Computed values

compound & theory & remark & bond strength as the dissociation enthalpy at T = 298 K [kJ mol⁻¹] \\
\hline
the gas-phase reaction Sr(OAc)2 → Sr(OAc) + OAc & CCSD(T)//PBE0-D3(BJ) & not checked against measurements; the program warned about an electronic state & 537.4 \\
gas-phase reaction Ir(OAc)3 → Ir(OAc)2 + OAc & CCSD(T)//PBE0-D3(BJ) & not checked against measurements; the program warned about an electronic state & 330.7 \\